Calculated properties

Crystal & Space group & Method & Mean plasma frequency [eV] \\
\hline
ScNbRu2 & Fm-3m & r2SCAN, from the Fermi surface & 2.82 \\